First-principles data

Mg$_3$NpO$_6$ (R$\bar{3}$, #148) by r²SCAN+U => calculated band gap 2.99 eV